Calculated properties

| formula | space group | system | functional | result |
|---|---|---|---|---|
| post-perovskite MgGeO3 | Cmcm | +1% biaxial strain in the (100) plane | GGA-PBEsol | strain energy E_s 2.457 meV/atom; mean in-plane stress σ_∥ (positive = tensile) 4.195 GPa |
| tetragonal SnLa4Se3 | I4/mmm | - | GGA-PBEsol | lowest Γ-point phonon frequency excluding acoustic modes (imaginary reported as negative) 65.43 cm⁻¹ |
| trigonal CuCd2Pt3 | P-3m1 | on the lattice of Pt3Ag2Cu | MACE-MPA-0 (machine-learned potential) | lowest Γ-point phonon frequency excluding acoustic modes (imaginary reported as negative) 30.06 cm⁻¹ |
| AgSc3As2Se2 | P-4m2 | - | SevenNet-l3i5 (machine-learned potential) | Voigt–Reuss–Hill shear modulus 8.16 GPa; VRH-averaged elastic modulus E 23.05 GPa; second-order elastic constant C11 59.01 GPa; second-order elastic constant C12 33.41 GPa; second-order elastic constant C13 40.00 GPa; second-order elastic constant C33 50.02 GPa |
| tetragonal CuNi2Hf3 | P4/mmm | - | r²SCAN | mean atomic volume 16.1 Å3/atom |
| Sr2CuIrIn4 | Amm2 | - | GGA-PBEsol | ΔE_f -0.37 eV/atom |
| monoclinic Al2In2N3As | Pm | -2% biaxial strain in the (001) plane | PET-MAD-S 1.6 (machine-learned potential) | lowest Γ-point phonon frequency excluding acoustic modes (imaginary reported as negative) 65.21 cm⁻¹ |
| tetragonal Cu5Ag | P4/mmm | - | GGA-PBEsol | average DOS within approximately ±0.2 eV of the Fermi level 0.301 states/eV per atom |